First-principles data

Calculations on a defect pair of a vacant silicon site and a zirconium substitutional on silicon in alpha-quartz silica [P3₂21] (total magnetic moment 0 μB for q = -2 and 1 μB for q = -3, metastable configuration at q = -2) with DFT (r2SCAN) (remark: it has rearranged away from the named sites; the same atoms are lower as another defect; one charge is never the lowest (negative U); an unsure charge correction) yield a mass-weighted lattice relaxation ΔQ between the -2 and -3 charge states of 8.36 amu^½ Å and a largest atomic displacement between the -2 and -3 charge states of 0.86 Å.
Calculations on HMe-amd adsorbed on Al-terminated NiAl(100) (HMe-amd: N,N'-dimethylacetamidine) with detailed balance with unit sticking on RPBE//rev-vdW-DF2 (remark: the same calculation in rev-vdW-DF2 missed its lab check on binding energies) yield a log10(k_des/s⁻¹) at 200 °C of 2.5, a log10(k_des/s⁻¹) at 300 °C of 5.6 and a log10(k_des/s⁻¹) at 400 °C of 7.7.
Calculations on a Zn atom (bonded to 4 O; 3.90 Å from the defect) at an O vacancy (charge +2; the missing O was bonded to 1 Ga and 2 Zn; nearest metals Zn at 1.8 Å, Ga at 2.4 Å, Zn at 2.5 Å, Zn at 2.7 Å and Ga at 2.8 Å) in amorphous In-Ga-Zn oxide (In:Ga:Zn = 1:3:6) with HSE06 on r2SCAN geometries (remark: such values missed their lab check; a learned potential made the glass; includes a lasting rearrangement of the glass; the sign means little, as η is near 1) yield a ⁶⁷Zn NQCC (C_Q) of -18.9 MHz.
With r2SCAN+rVV10, we obtain for a ferroelectric Pca2_1 ZrO₂(001) film sandwiched between Mo(110) electrodes under short-circuit conditions (8 cation planes thick, bcc Mo strained to fit the film, abrupt single-domain model, polarization counted from cubic fluorite, polarized from bottom to top, with one O moved from the film's outermost layer into the electrode at the bottom interface, one per 80 Å², neutral cell) (remark: not checked against measurements) a distance from the vacancy to the nearest Zr atom after relaxation of 2.26 Å, a distance from the vacancy to the nearest O atom after relaxation of 2.77 Å, a distance from the vacancy to the nearest Mo atom after relaxation of 1.92 Å, a distance from the moved O to the nearest O (after relaxation) of 2.54 Å and a relaxed O–Mo nearest-neighbor distance of the moved O of 2.02 Å.
Calculations on a defect pair of a hafnium substitutional on aluminum and a hafnium substitutional on aluminum in sapphire (alumina) (global-minimum configuration found for each charge state) with DFT (r2SCAN) (remark: the spin is unsure; not checked against measurements) yield a relaxation volume of the defect with charge 0 of 23.2 Å^3.
With hybrid DFT (HSE06), we obtain for a lithium substitutional on zirconium in monoclinic zirconia [P2₁/c] (charge -2, spin 1/2, about C1 symmetry, nucleus: O with 2 Zr at 2.17 to 2.23 Å and 1 Li at 2.18 Å, with the most spin) (remark: this charge is never the stable one) a Fermi contact hyperfine coupling a_iso of ¹⁷O of -40.7 MHz, a uniaxial hyperfine constant b of the oxygen-17 nucleus (A∥ = a + 2b) of -130 MHz, a ¹⁷O quadrupolar coupling constant C_Q of -15.7 MHz, an asymmetry parameter of the electric-field-gradient (EFG) tensor of 0.08, a spin-up minus spin-down electron count in the atom's Voronoi cell of 0.900 electrons and a s-orbital spin population in the atom's PAW sphere of 0.012 electrons.
Calculations on a Zn atom (bonded to 4 O; 2.83 Å from the defect) at interstitial H (charge -1; as H on metal; nearest metals Ga at 1.6 Å, Zn at 1.7 Å, Zn at 2.8 Å, Ga at 3.1 Å and Zn at 3.4 Å) in gallium zinc oxide (amorphous, 1 Ga per 2 Zn) with HSE06 on r2SCAN geometries (remark: such values missed their lab check; a learned potential made the glass; usually not the lowest form at this charge; includes a lasting rearrangement of the glass) yield a ⁶⁷Zn NQCC (C_Q) of -30.5 MHz.
Calculations on a chromium substitutional on magnesium in ordered Mg₀.₂₅Zn₀.₇₅Se [P-43m] (alloy with an ordered atomic arrangement) with DD-RSH-CAM yield a closest chromium–selenium distance, charge state +1 of 2.45 Å, a displacement of Cr from the lattice site in charge state +1 of 0.12 Å, a closest chromium–selenium distance, charge state 0 of 2.55 Å, a displacement of Cr from the lattice site in charge state 0 of 0.01 Å, a closest chromium–selenium distance, charge state -1 of 2.57 Å and a displacement of Cr from the lattice site in charge state -1 of 0.01 Å.
Calculations on a defect pair of a phosphorus substitutional on silicon and a phosphorus substitutional on carbon in 4H-silicon carbide (4H polytype, charge +1, spin 1/2, on the hexagonal site of C and the quasi-cubic site of Si, about Cs symmetry, nucleus: P with 3 C at 1.79 to 1.80 Å and 1 P at 2.20 Å, part of the defect and with the most spin) with r2SCAN on HSE06 geometries (remark: this charge is never the stable one) yield a spin-up minus spin-down electron count in the atom's Voronoi cell of 0.269 electrons.
With DFT (r2SCAN), we obtain for a Zn atom (bonded to 4 O; 3.46 Å from the defect) at interstitial H (charge -1; as H on metal; nearest metals Zn at 1.7 Å, Zn at 1.7 Å, Zn at 2.1 Å, In at 3.4 Å and Zn at 3.5 Å) in indium zinc oxide (amorphous, 1 In per 1 Zn) (remark: not checked against measurements; a learned potential made the glass; usually not the lowest form at this charge; includes a lasting rearrangement of the glass; without the cell's charged background, about 0.2 eV higher per unit of positive charge; with the core hole its sign may differ) an initial-state Zn 1s core-level binding energy shift relative to the Zn average in the defect-free film of 0.06 eV and a Zn 1s binding energy shift without final-state effects, relative to the same atom in the absence of the defect of 0.08 eV.
With harmonic transition-state theory on r2SCAN+rVV10//rev-vdW-DF2, we obtain for the reaction SiHN(C(CH₃)(NCH₃))(CH₃)* → SiN(C(CH₃)(NCH₃))(CH₃)* + H* on Ni/Si-terminated NiSi(010) (axes b < a < c) (remark: the same calculation in rev-vdW-DF2 missed its lab check on barriers) a base-10 logarithm of the forward reaction rate constant in s⁻¹ at 200 °C of 7.4, a base-10 logarithm of the forward reaction rate constant in s⁻¹ at 300 °C of 8.5, a base-10 logarithm of the forward reaction rate constant in s⁻¹ at 400 °C of 9.3 and a log10(k_rev/s⁻¹) at 300 °C, per site at unit coverages of 5.3.
Calculations on a defect pair of a zirconium substitutional on hafnium and a niobium substitutional on hafnium in monoclinic hafnium oxide [P2₁/c] (charge 0, spin 1/2, about C1 symmetry, nucleus: Hf with 7 O at 2.04 to 2.24 Å, 3.41 Å from the atom with the most spin) with hybrid DFT (HSE06) yield a spin-up minus spin-down electron count in the atom's Voronoi cell of 0.006 electrons, a s-orbital spin population in the atom's PAW sphere of 0.001 electrons and a N_d↑ − N_d↓ in the atom's PAW sphere of 0.005 electrons.
Calculations on the aqueous cleavage of the Si-H bond of SiH2(NH2)-H (a cluster model of hydrogen-rich nitride or polysilazane) by HF (3 further explicit waters, etchant at 1 mol/L, associative path) with DLPNO-CCSD(T)/CBS//B3LYP-D4 plus ωB97M-V/SMD solvation (remark: this method missed its lab check) yield a Gibbs free energy of the reactant complex relative to the separated reactants at 25 °C of 12.5 kJ/mol, a ΔG‡(TS1) vs. separated reactants (Si–F formation, 25 °C) of 27.4 kJ/mol, a ΔG of the first intermediate (adduct) vs. separated reactants at 25 °C of -46.8 kJ/mol, a relative free energy of TS2 at 25 °C (Si-O bond formation, separated reactants taken as zero) of 2.7 kJ/mol, a Gibbs free energy of the second intermediate (adduct) relative to the separated reactants at 25 °C of 1.1 kJ/mol and a Gibbs energy of the third transition state relative to the separated reactants (Si-H breaks and 3 H transfers, 25 °C) of 66.7 kJ/mol.
Calculations on a Zn atom (bonded to 4 O; 2.32 Å from the defect) at interstitial H (charge +1; as a hydroxyl; nearest metals Zn at 2.3 Å, Ga at 2.4 Å, Ga at 2.9 Å, Zn at 3.0 Å and Ga at 3.1 Å) in amorphous Ga-Zn oxide (Ga:Zn = 2:1) with DFT (r2SCAN) (remark: such values missed their lab check; a learned potential made the glass; includes a lasting rearrangement of the glass) yield a ⁶⁷Zn NQCC (C_Q) of 10.4 MHz and an EFG tensor asymmetry of 0.65.
With RPBE//r2SCAN+rVV10, we obtain for the etch step NF3(g) → F (on 1 Si) + NF2 (on 1 Si) (NF3 breaking its N-F bond) on bare Si(111)-(2×2) with adatoms and rest atoms (surface area of 1.54 nm² per cell) (remark: not checked against measurements) a pre-reaction adsorption energy, negative for a bound state of 0.11 eV and a reaction energy referenced to the separated reactants of -4.16 eV.
Calculations on a molybdenum substitutional on gallium in gallium phosphide (total spin moment of 1 μB in the 0 charge state and 0 μB in the -1 charge state) with HISS yield a mass-weighted lattice relaxation ΔQ between the 0 and -1 charge states of 0.95 amu^½ Å and a largest atomic displacement between the 0 and -1 charge states of 0.03 Å.
Calculations on a defect pair of a zinc substitutional on tin and an aluminum substitutional on tin in rutile tin dioxide (charge -2, spin 1/2, about Cs symmetry, nucleus: Sn with 6 O at 2.02 to 2.09 Å, 4.8 Å from the atom with the most spin) with hybrid DFT (HSE06) (remark: the isotropic part lacks core polarization) yield a smallest-magnitude principal value of the ¹¹⁹Sn hyperfine tensor of 15.8 MHz, an intermediate-magnitude principal value of the ¹¹⁹Sn hyperfine tensor of 15.8 MHz and an A(¹¹⁹Sn) principal value (largest in magnitude) of 17.1 MHz.
With B3LYP-D4/C-PCM with no outer waters, we obtain for the monoanion [Sb(C₆H₄O₂)(OH)₄]⁻ in water solution (octahedral, singlet, ligand bound by 2 phenolic O; ligand, in any protonation state: catecholate) a largest harmonic vibrational wave number ν̃ of 3773 cm^-1.
With PBEsol ΔSCF on r2SCAN+rVV10 geometries, we obtain for a Cl atom (bonded to 2 Al of the surface; one of 2 alike) of the adsorbed product of the step WCl4* → WCl3* + Cl* (earlier: WCl5 dissociates at its bond to Cl) on clean Al(111) (at a coverage of 0.91/nm²) (remark: not checked against measurements; the product may have lower forms) a BE(Cl 2p3/2) + Φ(adsorbate-free surface) − BE(Cl 2p3/2, Cl bonded to H in HCl gas) of -4.17 eV.
Calculations on cleavage through a sheet of C on Al sites in the (10-10) plane of aluminum nitride [P6₃mc] (wurtzite, 1.62 C atoms/nm² (1 per 4 primitive surface cells), charge-neutral supercell, cleaved across an interlayer spacing of 1.79 Å, both faces terminated by Al and N) with r2SCAN+rVV10 on r2SCAN geometries (remark: not checked against measurements) yield a change in the work of rigid separation from the pure host value, per carbon atom of -1.54 eV, a critical stress σ_c for rigid cleavage, estimated at the r²SCAN peak-stress opening of 47.3 GPa and a relative change in maximum cleavage stress with respect to the pristine crystal, estimated at the separation where the r²SCAN traction peaks of 4.3 %.
Calculations on an ordered monolayer of the carboxylic acid C7H5F9O2 (R-COOH → RCOO* + ½ H2, R = 1H,1H,2H,2H-perfluorohexyl) on clean Ir(111) (2.24 molecules per square nanometre, with 1 in the computational cell) with optB88-vdW on rev-vdW-DF2 geometries (remark: not checked against measurements; a thicker slab probably binds a little more strongly) yield an energy of reaction per attached molecule starting from the unfunctionalised substrate and the gas (negative if downhill) of -1.38 eV.
Calculations on cation–anion codoped Pca2₁ ZrO₂ (V on 3.12% of cation sites, N on 1.56% of anion sites) (stress-free, Zr₃₁VO₆₃N SQS supercell, one configuration) with r2SCAN+rVV10 (remark: not checked against measurements) yield a calculated E_g (counting any defect levels) of 2.43 eV.
Calculations on a single Cl-for-O substitution in an amorphous oxide with cation composition In:Ga:Zn = 1:4:1 (site: O, original first shell: 3 Ga at 1.85/1.90/2.13 Å + 1 Zn at 2.20 Å) with DFT (r2SCAN) (remark: a learned potential made the glass; not checked against measurements; one site in one model) yield an incorporation energy of ½Cl₂ into the O vacancy (initial charge 0, final charge +1, Fermi energy at the CBM, negative if exothermic) of -1.30 eV and an incorporation energy of ½Cl₂ into the O vacancy (initial charge +2, final charge +1, Fermi energy at the CBM, negative if exothermic) of -1.09 eV.
Calculations on As on N's site next to interstitial Be in wurtzite GaN [P63mc] (charge +2, Cs symmetry, local vibrational mode: the 3rd highest of 7, mostly of atoms other than the defect's Be, in a phonon gap) with RPBE at r2SCAN's lattice (remark: its lab check passed, but had no case like this) yield a harmonic frequency of 497 cm^-1.
With DFT (r2SCAN), we obtain for interstitial H at the Σ5 (310)[001] symmetric tilt grain boundary in fluorite NiSi2 (one solute atom per 0.92 nm²) (remark: not checked against measurements; the fracture surfaces are metastable; the cut leaves faces that lie above the crystal's plain ones) a Rice-Wang ΔW_sep per solute, no solute migration to a better surface site after cleavage (< 0 embrittling) of -0.85 eV, a segregation-induced change in ideal work of fracture per unit area, solute staying at its as-cleaved site of -0.15 J/m2 and an energy to move an interstitial solute from bulk NiSi₂ to the free surface, solute as found on cleavage (negative if bound) of -2.11 eV.
Calculations on one Cs atom on free-standing monolayer 1T-HfSe2 with two Se vacancies, one in each face and as close as they can be (where it lands, in a periodic sheet of 46 atoms) with HSE06+rVV10 on r2SCAN+rVV10 geometries (remark: the spin state depends on the k-mesh) yield an energy of the highest occupied state referenced to the atom-side vacuum level of -3.99 eV and an E_LUMO − E_vac (atom side) of -3.70 eV.
Calculations on the NbOI₂-type phase of monolayer NbOI₂ (at +2% strain along the halogen-bridged axis with the other axis held, in a form with the cell's two metals shifted opposite ways, on the polar form's lattice) with DFT (r2SCAN) (remark: not checked against measurements) yield an energy referenced to the polar configuration of 4.97 meV per 8-atom cell.
Calculations on the reaction CH2C(C)CH2* → CH2C(C)CH* + H* on Al-terminated D023-ZrAl3(110) with optB88-vdW//rev-vdW-DF2 (remark: the same calculation in rev-vdW-DF2 missed its lab check) yield an E_a from the adsorbed reactant of 1.36 eV.
With PBEsol on r2SCAN geometries, we obtain for dissolved Cd in purple plague [Fm-3m] (element-rich limits at μ_i = μ_i(pure element) or where a vacancy formation energy reaches zero, other compounds neglected) (remark: the same calculation in r2SCAN missed its lab check) an activation energy for Al-vacancy-mediated diffusion at equilibrium under Au-rich conditions, referenced to the most stable site of 2.16 eV and an equilibrium activation energy for diffusion by the Al vacancy mechanism, relative to its most stable site (Al-rich limit) of 2.83 eV.
With BEEF-vdW on rev-vdW-DF2 geometries, we obtain for an ordered monolayer of the sulfonic acid C6H6O3S (R-SO3H → RSO3* + ½ H2, R = phenyl) on clean Co(0001) (3.17 molecules per square nanometre, with 1 in the computational cell) (remark: not checked against measurements; uncertain by about 0.2 μB) a spin moment change Δm_s of the FM slab on coating of 0.1 μB per molecule.
Calculations on a 5-atom Au nanocluster on a single-layer 1T-SnS₂ nanosheet (before reaction with the surface) with rev-vdW-DF2 (remark: the same calculation in r2SCAN+rVV10 missed its lab check; the flat form isn't level) yield a ΔE(upright or heaped − flat-lying) of -0.46 eV.
With HISS, we obtain for a vanadium substitutional on boron in cubic boron arsenide [F-43m] (total magnetic moment 2 μB for q = 0 and 3 μB for q = -1, metastable configuration at q = -1) (remark: such values missed their lab check) an emission linewidth at 0 K for electron capture by the 0 charge state of 0.12 eV and an emission FWHM at 0 K for hole capture in charge state -1 of 0.14 eV.